Within HSE06 hybrid DFT, OsGe in #198 is found to have a computed minimum vertical gap between the valence and conduction bands of 0.99 eV and a computed band-gap energy (incl. SOC) of 0.54 eV.
Within r2SCAN meta-GGA, Ir17MoMg36 in #123 is found to have a heat of formation of -0.3 eV per atom.
Within an optimally tuned hybrid (PBE-based, with a spin-orbit correction), monoclinic NbAlO4 in #12 is found to have a computed difference between the minimum direct gap and the fundamental gap with the optimally tuned hybrid functional of 0.24 eV.
Within r2SCAN meta-GGA, HfTiAl6 in P4/mmm is found to have a √⟨v_F²⟩ of 5.99 10⁵ m/s, an a-axis plasma energy ħω_p of 4.66 eV, a b-axis plasma frequency of 4.66 eV and a ħω_p,c of 4.02 eV.
Pb7Cu8Ho8Ca in #42 was studied in r2SCAN meta-GGA, where its ρ equals 10.15 g cm⁻³, its energy above the convex hull of competing phases equals 197 meV per atom and its D(E_F) equals 0.40 per eV per atom.
Within r2SCAN meta-GGA, Al5Au2Sr(103) surface in #71 is found to have a work function of 4.0 eV.
Within r2SCAN meta-GGA, N2H8NaAlF6(100) surface in #225 (remark: perhaps lowered by a distortion) is found to have a γ_surf of 0.5 J/m^2.
Within r2SCAN, against HSE06's band edges, an Al interstitial in triclinic CaSi2O5 is found to have an energy separation between the deepest defect level and the nearest band edge of 3.23 eV.
GaY6Se4S in #12 was studied in r2SCAN+rVV10, where its shear modulus equals 50 GPa and its Young's modulus E equals 124 GPa.
Within HSE06 hybrid DFT, Ti2SnO6 in Pnnm is found to have a computed band gap E_g of 3.5 eV.
Within r2SCAN meta-GGA, the (041) surface of ZrBi in Cmcm is found to have a work function of 4.2 eV.
Within HSE06 hybrid DFT, InAl2As3 in Cc is found to have a N_v*K* for holes (HSE06) of 1.5, a m_h* in the lightest direction (HSE06) of 0.44 mₑ, a maximum effective mass of holes over all directions with the HSE06 hybrid functional of 0.66 mₑ, a smallest HSE06 direct gap between the top two valence bands near the band edge of 0.02 eV, an assured hole complexity factor calculated with the HSE06 hybrid functional of 1.5 and an assured hole density-of-states effective mass (HSE06) of 0.69 mₑ.
Within an optimally tuned hybrid with spin-orbit coupling, TiGeO4 in Cmmm is found to have a computed band gap E_g of 3.3 eV.
Within r2SCAN+rVV10, Sc2SbS(10-14) surface in #166 is found to have a γ_surf of 0.7 J/m^2.
Within learned potential, on a structure that it relaxed and DFT didn't, TaScC(0001) surface in #164 is found to have a F adsorption energy from a machine-learned potential (geometry optimized with that potential, not DFT) of -3.28 eV.
NbHf2B6 in #191 was studied in r2SCAN meta-GGA, where its volume equals 10 Å^3/atom.
Within HSE06, as a correction to r2SCAN+rVV10, NiHg2K2Br8(11-1) surface in #12 (remark: edges about 0.5 eV higher on a face of like energy) is found to have a HSE06-calculated ionization energy (IE) of 6.71 eV and an EA (HSE06, most stable surface) of 3.82 eV.
Within r2SCAN meta-GGA, Pd5Fe(010) surface in #65 is found to have a r2SCAN-calculated oxygen adsorption energy ΔE_O of 1.22 eV, a CO adsorption energy using the regularized-restored SCAN (r²SCAN) functional of -1.83 eV and an atomic oxygen adsorption energy minus CO adsorption energy from the r²SCAN meta-GGA of 3.041 eV.
A neutral Ag vacancy in InAgSeS in #9 was studied in r2SCAN+rVV10, where its M_tot(with vacancy) − M_tot(pristine) equals 0.00 Bohr magnetons.
Within HSE06 hybrid DFT, Y2Pb2O7 in #227 is found to have a computed minimum vertical gap between the valence and conduction bands of 2.32 eV and a computed band-gap energy (incl. SOC) of 2.27 eV.
Within r2SCAN meta-GGA, IrV6Si in #210 is found to have a volume of 13 Å^3/atom.
Mg3NaKO4 in #8 was studied in r2SCAN meta-GGA, where its heat of formation equals -2.3 eV per atom.
Within r2SCAN meta-GGA, Ru2ZrSc in #225 is found to have a K_0 of 177 GPa.
GaVMoO7 in P-1 was studied in r2SCAN+U, where its magnetization M equals 0.0 μB per atom.